Computed values

Q: What does LAK on r2SCAN geometries give for an O atom (bonded to 2 Ga and 2 Zn; 2.44 Å from the defect) at an O vacancy (charge 0; the missing O was bonded to 1 In, 1 Ga and 2 Zn; nearest metals Ga at 1.8 Å, In at 2.3 Å, Zn at 2.5 Å, Zn at 2.5 Å and Zn at 3.2 Å) in InGaZnO4 (amorphous) (remark: such values missed their lab check; a learned potential made the glass)?
A: The quadrupole coupling C_Q of ¹⁷O is 2.93 MHz.

Task: estimate the LAK on r2SCAN geometries result for an O atom (bonded to 2 In and 2 Zn at 1.94 to 2.21 Å) in amorphous In-Ga-Zn oxide (In:Ga:Zn = 1:3:6) (defect-free, quenched sample 1) (remark: such values missed their lab check; a learned potential made the glass; the sign means little, as η is near 1).
Answer: quadrupole coupling C_Q of ¹⁷O -1.50 MHz

Q: What does HSE06 on r2SCAN geometries give for an O atom (bonded to 1 In and 3 Zn at 2.00 to 2.17 Å) in non-crystalline In–Ga–Zn oxide with [In]:[Ga]:[Zn] = 5:1:6 (undefected host, quenched structure no. 2) (remark: such values missed their lab check; a learned potential made the glass)?
A: The quadrupole coupling C_Q of ¹⁷O is 1.98 MHz.

Q: What does HSE06 on r2SCAN geometries give for an O atom (bonded to 3 In; 3.30 Å from the defect) at an O vacancy holding two H (charge 0; as two H on metals; the missing O was bonded to 3 In and 1 Zn; nearest metals In at 2.1 Å, In at 2.2 Å, Zn at 2.3 Å, In at 3.1 Å and In at 3.2 Å) in non-crystalline In–Ga–Zn oxide with [In]:[Ga]:[Zn] = 10:1:1 (remark: such values missed their lab check; a learned potential made the glass)?
A: The quadrupole coupling C_Q of ¹⁷O is -2.98 MHz.

Task: estimate the LAK on r2SCAN geometries result for an O atom (bonded to 3 In at 2.01 to 2.14 Å) in amorphous indium zinc oxide with an atomic In:Zn ratio of 2:1 (undefected host, quenched structure no. 2) (remark: such values missed their lab check; a learned potential made the glass).
Answer: quadrupole coupling C_Q of ¹⁷O 4.83 MHz